First-principles data

LAK on r2SCAN geometries gives Zn2SnO4 (P4122) doped with Ce on 6.25% of the Sn sites (7.7×10²⁰ cm⁻³) (neutral dopants in a periodic supercell, undoped r2SCAN lattice parameters, without SOC) (remark: not checked against measurements) a theoretical mean energy of the Ce f level in the gap (above the valence band edge) of 2.29 eV, a theoretical bottom of the Ce f level in the gap (above the valence band edge) of 2.29 eV, a theoretical top of the Ce f level in the gap (above the valence band edge) of 2.29 eV, a filling of the Ce f level in the gap of 0.0 % and a share on Ce of the Ce f level in the gap of 100 %.